First-principles data

Calculations on the reaction Hf(tfac)2* + 2 Cl* → Hf vacancy + HfCl2(tfac)2(g) (tfac = trifluoroacetylacetonate) at a top Hf atom (originally bonded to 4 O and 3 Cl) on chlorinated monoclinic HfO2(-111), with 9.2 Cl per nm² (1.31 nm² cell) with rev-vdW-DF2//r²SCAN+rVV10 (remark: not checked against measurements; includes the strain of a crowded layer; may include a rearrangement of the surface) yield an energy required for desorption of the etch product of 1.49 eV.